Simulation summary

Fe2CoAl in Pmmm, Si substituting for Al, 1 in 8
functional: DFT-r2SCAN
density of states within about 0.4 eV of the Fermi level: 0.653 states/eV per atom
spin polarisation near the Fermi level: -31.40 %
net spin moment of the cell: 45.94 μB
largest spin moment on one atom: 2.744 μB

Al1 Co1 Cu4 Ru2 in R3m, no. 160, palladium-for-ruthenium substitution (next to 3 Al, 1 Co, 7 Cu and 3 Ru), 1 in 8
functional: DFT (LDA)
density of states within about 0.4 eV of the Fermi level: 0.784 states/eV per atom
spin polarisation near the Fermi level: -16.83 %
net spin moment of the cell: 8.2 μB
largest spin moment on one atom: 1.532 μB

As1 Sn1 Te3, lead-for-arsenic substitution in a sheet, 1 in 7
functional: DFT-PBEsol
density of states within about 0.4 eV of the Fermi level: 0.446 states/eV per atom

Ca3Ti5SbO12 in P1, far pair
functional: DFT-HSE06
density of states within about 0.4 eV of the Fermi level: 0.135 states/eV per atom

V5RuGa2 in P-4m2
functional: BEEF-vdW
density of states within about 0.4 eV of the Fermi level: 1.051 states/eV per atom

Cu8Sb in I4/mmm, neutral H interstitial, 27-atom cell
functional: DFT-r2SCAN
density of states within about 0.4 eV of the Fermi level: 0.287 states/eV per atom

Ag2 Au3 in P4/m, no. 83
functional: DFT-HSE06
density of states within about 0.4 eV of the Fermi level: 0.218 states/eV per atom

Co1 S2 Ti6 in P31m, no. 157, neutral sulfur vacancy defect, 27-atom cell
functional: v2-sregTM
density of states within about 0.4 eV of the Fermi level: 0.930 states/eV per atom

Ir3 W2 Zn1 in P4/mmm, no. 123, lithium-for-zinc substitution, 1 in 4
functional: DFT-PBEsol
density of states within about 0.4 eV of the Fermi level: 0.514 states/eV per atom

Ca2 Pt4 Sn3 Zn1 in C222, no. 21, aluminum-for-tin substitution (4-fold site), 1 in 9
functional: BEEF-vdW
density of states within about 0.4 eV of the Fermi level: 0.495 states/eV per atom

Sn3 Zn1 Zr5 in P63/mcm, no. 193
functional: MS-B86bl
density of states within about 0.4 eV of the Fermi level: 0.713 states/eV per atom

L12 LaSn3 in Pm-3m, neutral Sn interstitial, 32-atom cell
functional: DFT-r2SCAN
density of states within about 0.4 eV of the Fermi level: 0.490 states/eV per atom

La1 Ru2 Si2 Y1 in P4mm, no. 99
functional: DFT-HSE06
density of states within about 0.4 eV of the Fermi level: 0.489 states/eV per atom

C1 Cr1 Fe2 Sn1 in P4/mmm, no. 123, neutral iron antisite on the chromium site, 30-atom cell
functional: HISS
density of states within about 0.4 eV of the Fermi level: 0.306 states/eV per atom
spin polarisation near the Fermi level: -12.42 %
net spin moment of the cell: 48.34 μB
largest spin moment on one atom: 3.012 μB

O4 Ti1 W1 in P21212, no. 18
functional: DFT-r2SCAN
density of states within about 0.4 eV of the Fermi level: 0.563 states/eV per atom

C1 P1 Sc3 in Cmcm, no. 63, fluorine-for-carbon substitution, 1 in 6
functional: DFT-PBEsol
remark: doubtful: the average over energy may be far from the value at the Fermi level itself, and can even change the other way
density of states within about 0.4 eV of the Fermi level: 0.748 states/eV per atom

Al16 Ir7 Ti6 in Fm-3m, no. 225, vanadium-for-titanium substitution, 1 in 6
functional: r²SCAN+SOC
density of states within about 0.4 eV of the Fermi level: 0.411 states/eV per atom

Cu1 Si1 Y1 in P-6m2, no. 187
functional: DFT-PBEsol
remark: doubtful: it relaxed to a cell whose proportions differ from the given one's by over 8%
density of states within about 0.4 eV of the Fermi level: 0.603 states/eV per atom

Al3 Ge2 Sc3 Zn1 in P31m, no. 157, neutral germanium vacancy defect, 27-atom cell
functional: r²SCAN+SOC
density of states within about 0.4 eV of the Fermi level: 0.508 states/eV per atom

Sc5As4Se in C2/m, Sb substituting for As (site 2 of 2), 1 in 12
functional: AM05
density of states within about 0.4 eV of the Fermi level: 0.244 states/eV per atom

Ti2IrSi2 in C2/m, Mn substituting for Ir, 1 in 6
functional: r²SCAN+rVV10
density of states within about 0.4 eV of the Fermi level: 0.594 states/eV per atom

Pd9AgSn2 in P4/mmm
functional: r²SCAN+rVV10
density of states within about 0.4 eV of the Fermi level: 0.707 states/eV per atom

La5 Sb6 Y1 in C2/m, no. 12, neutral copper interstitial defect, 36-atom cell
functional: DFT-PBEsol
density of states within about 0.4 eV of the Fermi level: 0.188 states/eV per atom

A15 Cr3Pt in Pm-3n, Re substituting for Pt, 12.5% Re
functional: DFT-r2SCAN
density of states within about 0.4 eV of the Fermi level: 1.246 states/eV per atom

AuCu2 in I4/mmm, Ag substituting for Au, 11.1% Ag
functional: DFT-HSE06
remark: doubtful
density of states within about 0.4 eV of the Fermi level: 0.203 states/eV per atom

Zr2SnPtSe8 in P3m1, neutral Se interstitial, 36-atom cell
functional: rVV10
density of states within about 0.4 eV of the Fermi level: 0.185 states/eV per atom

Te3P4 in C2/m
functional: v2-sregTM
density of states within about 0.4 eV of the Fermi level: 0.262 states/eV per atom

UOSe in P4/nmm, neutral Se vacancy, 24-atom cell
functional: DFT-r2SCAN
remark: doubtful
density of states within about 0.4 eV of the Fermi level: 0.559 states/eV per atom
spin polarisation near the Fermi level: 95.53 %

Sb1 Sc4 Te3 in Cmmm, no. 65, tin-for-antimony substitution, 1 in 4
functional: DFT-PBEsol
density of states within about 0.4 eV of the Fermi level: 0.623 states/eV per atom

Mg2 P2 Pd5 in P4/mmm, no. 123, gold-for-palladium substitution (14-fold site), 1 in 20
functional: DFT-PBEsol
density of states within about 0.4 eV of the Fermi level: 0.239 states/eV per atom

As2 Ru3 in P-3m1, no. 164
functional: DFT-r2SCAN
density of states within about 0.4 eV of the Fermi level: 0.642 states/eV per atom

Ag2 Al7 Ca1 Sr2 in C2/m, no. 12
functional: DFT-HSE06
density of states within about 0.4 eV of the Fermi level: 0.342 states/eV per atom